{"compound": "MoSn2", "space_group": "P6222", "system": "(20-21) surface", "method": "r²SCAN", "WF [eV]": 4.36}
{"compound": "Mn5Ge3", "space_group": "P63/mcm", "system": "(0001) face", "method": "r²SCAN", "WF [eV]": 3.99}
{"compound": "NiAs-type zirconium monotelluride", "system": "(10-10) face", "method": "r²SCAN", "WF [eV]": 3.69}
{"compound": "BiZr2O2", "space_group": "I4/mmm", "system": "(001) face", "method": "r²SCAN+rVV10", "WF [eV]": 5.12}
{"compound": "Hf8C4N", "space_group": "R-3m", "system": "(0001) face", "method": "r²SCAN", "WF [eV]": 4.63}
{"compound": "Na3SrTa4O12", "space_group": "Amm2", "system": "(100) face", "method": "r²SCAN", "WF [eV]": 2.13}
{"compound": "Y2Cu2Zn", "space_group": "Immm", "system": "(011) surface", "method": "GGA-PBEsol", "WF [eV]": 3.02}
{"compound": "dizirconium silicide (Zr2Si)", "space_group": "I4/mcm", "system": "(001) face", "method": "r²SCAN+rVV10", "WF [eV]": 4.31}
{"compound": "LaPd2In", "space_group": "P63/mmc", "system": "(10-13) face", "method": "r²SCAN", "WF [eV]": 3.30}
{"compound": "Sc3Ge2", "space_group": "P4/mbm", "system": "(201) face", "method": "r²SCAN", "WF [eV]": 3.78}
{"compound": "PdAu6", "space_group": "R-3m", "system": "(10-14) face", "method": "r²SCAN", "WF [eV]": 4.98}
{"compound": "Ir3Al4", "space_group": "R-3m", "system": "(0001) face", "method": "r²SCAN", "WF [eV]": 4.59}
{"compound": "Y3HfGa12", "space_group": "P4/mmm", "system": "(114) face", "method": "r²SCAN", "WF [eV]": 4.01}
{"compound": "Th2Cu2Sn", "space_group": "Cmmm", "system": "(111) face", "method": "r²SCAN", "WF [eV]": 3.56}
{"compound": "Hg12Cd11AuO24", "space_group": "C2/m", "system": "(10-1) face", "method": "r²SCAN", "WF [eV]": 4.20}
{"compound": "MoCr7", "space_group": "R-3m", "system": "(01-11) face", "method": "r²SCAN", "WF [eV]": 3.90}